DFT results

Q: What does DD-PBE0 on HSE06 geometries give for an oxygen divacancy (VO–VO) in monoclinic HfO₂ (P2₁/c) (charge +1, spin 1/2, on the O site with 4 Hf at a mean 2.20 Å and the O site with 3 Hf at a mean 2.08 Å, about C1 symmetry, nucleus: Hf with 5 O at 2.03 to 2.23 Å, 3.43 Å from the atom with the most spin)?
A: The integrated spin magnetization in the atom's Voronoi volume is 0.201 electrons.

Task: estimate the DFT-HSE06 result for Cl on C's site in 4H-SiC (P63mc) (4H polytype, charge 0, spin 1/2, on the hexagonal site of C, about Cs symmetry, nucleus: Si with 4 C at 1.89 to 1.90 Å and 1 Si at 2.64 Å, 2.64 Å from the atom with the most spin).
Answer: integrated spin magnetization in the atom's Voronoi volume 0.057 electrons, spin-up minus spin-down s occupation in the atom's PAW sphere 0.003 electrons, p-orbital spin population in the atom's PAW sphere 0.001 electrons and Nd↑ − Nd↓ in the atom's PAW sphere 0.014 electrons